Computed values

bixbyite In₂O₃ (Ia3̄, #206), Ge atom occupying an In lattice site, at (0, 0, 0) on Wyckoff site 8a, growth optimized to form this defect by r²SCAN with HSE06 band edges (remark: further charges may be stable) -> formation energy for EF in the middle of the band gap -1.29 eV
Tm₂Mo₂C₃ (201̄) surface (C2/m, #12), half a layer of C termination above Tm by DFT-r2SCAN -> work function Φ 2.9 eV
Cu2InAlSe3S (P1), (100) surface, ending in Se over In, Se and Al, from the bulk band edges by DFT-HSE06 -> E_vac − E_VBM 5.8 eV
SrFe₂(P₂O₇)₂ (112) surface (P1̄, #2), O termination above half a layer of O and O by r²SCAN+U -> Δz of surface O (positive away from the slab center) 0.48 Å